Simulation summary

Within PBEsol, the band of the Si-O stretch of OH bonded to Si (mixed with the motion of the slab's own bonds; one mode per cell) at the reacting site before the step O-HfCl3* + MeOH → O-HfCl2(OMe)* + HCl (earlier: HfCl4 binds at O-H and loses Cl as HCl) on α-cristobalite SiO2(101) surface with 4.9 single silanol groups per nm² (1.6 nm² cell) (remark: not checked against measurements; rough, from few k-points) is found to have an IIR per cell (in-plane, x + y) of 37 km/mol.
polar orthorhombic Hf0.5Zr0.5O2 (space group 29) with a cation-site Sn fraction of 6.25% (clamped to the polar phase's (001) plane at 0% biaxial strain, in its own lowest orientation, one quasi-random Hf15Zr15Sn2O64 cell) was studied in HSE06 on r2SCAN+rVV10 geometries (remark: not checked against measurements), where its ΔE vs. polar Pca21 film equals 0.0 meV per formula unit.
heavily vanadium-doped 3C-SiC (F-43m, doping concentration 3.0×10²¹ cm⁻³, 6.25% Si-site substitution) (periodic array of neutral dopants, at the undoped r2SCAN lattice, site symmetry -42m, no spin-orbit coupling) was studied in TASK on r2SCAN geometries (remark: not checked against measurements; another form is close in energy, and other methods may prefer it), where its mean energy of the lowest minority-spin V d level in the conduction band above the valence band edge equals 3.58 eV, its lower edge of the lowest minority-spin V d band in the conduction band relative to the VBM equals 2.63 eV, its E_top(lowest minority-spin V d, CB) − E_VBM equals 4.18 eV, its lowest minority-spin CB V d level occupation equals 0.0 % and its share on V of the lowest minority-spin V d level in the conduction band equals 70 %.
One impact of a neutral 75 eV Ar atom on fluorinated (-111)-oriented surface of monoclinic-phase HfO2 with fluorine at 18.3 atoms per square nanometre (incident along the normal, aimed at a point 0.1 Å from the middle of the widest gap between the top atoms, on a line that passes 1.73 Å from F 1.0 Å above the top and 1.85 Å from F 0.3 Å above the top, slab at 0 K, depths below the host's highest atom, negative above it) was studied in r2SCAN molecular dynamics (remark: one trajectory, not a mean), where its increase in potential energy at t = 483.7 fs equals 21.03 eV.
the reaction of WH(O)Cl3 with H2 to form WH2(O)Cl2 and HCl in the gas phase was studied in PW6B95-D3(BJ)//ωB97X-D3(BJ) (ωB97X-V for some structures) (remark: the same calculation in ωB97M-V missed its lab check on activation energies), where its enthalpy of the singlet transition state relative to the separated reactants at 298 K equals 113.4 kJ mol⁻¹.
OCCH2CO(ads) → CH2CO(ads) + CO(ads) on Ir(100) was studied in harmonic transition-state theory on r2SCAN+rVV10//rev-vdW-DF2 (remark: the same calculation in rev-vdW-DF2 missed its lab check on barriers), where its log10 of the rate constant of the forward reaction in s⁻¹ at 200 °C equals 7.5, its log10 of the rate constant of the forward reaction in s⁻¹ at 300 °C equals 8.7, its log10 of the rate constant of the forward reaction in s⁻¹ at 400 °C equals 9.5 and its log10 of the backward rate constant in site⁻¹ s⁻¹ at 300 °C and unit coverages equals -3.5.
Ti randomly substituted for W in W (space group No. 229) (3.0 per 100 lattice sites) was studied in PBEsol, where its typical spacing from one titanium atom to the closest other titanium atom equals 5.35 Å, its typical separation of Ti from its nearest W neighbour equals 2.72 Å and its typical spacing from one tungsten atom to the closest other tungsten atom equals 2.71 Å.
A defect pair of substitutional boron on the aluminum site and substitutional lithium on the aluminum site in 2H-AlN (charge -2, C1 symmetry, local vibrational mode: the only one, mainly a stretch of N-B) was studied in RPBE at r2SCAN's lattice (remark: may lie within the host's longitudinal optical band), where its harmonic vibrational frequency equals 904 1/cm.